Q: What does rev-vdW-DF2 give for an antiparallel bilayer of GaSe-type InTe midway between AbbA BaaB and AbbA CbbC stacking (sites lettered from the bottom, anions in capitals) (remark: not checked against measurements; sensitive to the choice of valence shells)?
A: The energy referenced to the AbbA BaaB stacking configuration is 19.61 meV per unit cell and the perpendicular distance between facing atomic planes of neighbouring layers is 3.401 Å.

Q: What does HSE06-D3(BJ) on r²SCAN+rVV10 geometries give for a bilayer of GaSe-type GaInTe2 (Te-Ga-In-Te from the bottom) in AbbA AccA stacking (stacking sequence read from the bottom up, capital letters denote anions) (remark: not checked against measurements; sensitive to the layer spacing, which this method didn't relax)?
A: The energy referenced to the AbbA BaaB stacking configuration is 153.29 meV per unit cell.

Task: estimate the optB86b-vdW result for a bilayer of GaSe-type Ga2SeTe (Se-Ga-Ga-Te from the bottom) midway between AbbA BaaB and AbbA CbbC stacking (sites lettered from the bottom, anions in capitals) (remark: not checked against measurements; sensitive to the choice of valence shells).
Answer: energy referenced to the AbbA BaaB stacking configuration 14.75 meV per unit cell and perpendicular distance between facing atomic planes of neighbouring layers 3.435 Å

Q: What does r²SCAN+rVV10 give for a bilayer of GaSe-type GaInSe2 (Se-In-Ga-Se from the bottom) on GaSe-type GaInSe2 (Se-Ga-In-Se from the bottom) with its upper layer shifted 5/12 of the cell's long diagonal from AbbA AccA stacking (sites lettered from the bottom, anions in capitals, AbbA BaaB is at 1/3) (remark: not checked against measurements)?
A: The energy referenced to the AbbA BaaB stacking configuration is 8.39 meV per unit cell and the perpendicular distance between facing atomic planes of neighbouring layers is 3.267 Å.

Q: What does r²SCAN+rVV10 give for a GaSe-type Ga₂SSe bilayer in AbbA CbbC stacking with the layers facing each other through their S planes, each layer S-Ga-Ga-Se from the interface outward (stacking sequence read from the bottom up, capital letters denote anions) (remark: not checked against measurements)?
A: The energy referenced to the AbbA BaaB stacking configuration is 1.54 meV per unit cell, the perpendicular distance between facing atomic planes of neighbouring layers is 3.136 Å and the interlayer breathing frequency ωLB in the rigid-layer model is 26.1 cm⁻¹.

Q: What does r²SCAN+rVV10 give for a bilayer of GaSe-type In2SeTe (Se-In-In-Te from the bottom) with its upper layer shifted 7/12 of the cell's long diagonal from AbbA AccA stacking (sites lettered from the bottom, anions in capitals, AbbA BaaB is at 1/3) (remark: not checked against measurements)?
A: The energy referenced to the AbbA BaaB stacking configuration is 11.25 meV per unit cell, the perpendicular distance between facing atomic planes of neighbouring layers is 3.309 Å and the potential step ΔV (upper minus lower vacuum) is 515.2 mV.

Task: estimate the r²SCAN+rVV10 result for a bilayer of GaSe-type GaInS2 (S-In-Ga-S from the bottom) on GaSe-type GaInS2 (S-Ga-In-S from the bottom) in AbbA CbbC stacking (stacking sequence read from the bottom up, capital letters denote anions) (remark: not checked against measurements).
Answer: energy referenced to the AbbA BaaB stacking configuration 5.78 meV per unit cell, perpendicular distance between facing atomic planes of neighbouring layers 3.085 Å, interlayer shear phonon frequency with the layers treated as rigid 14.0 cm⁻¹ and interlayer breathing frequency ωLB in the rigid-layer model 26.6 cm⁻¹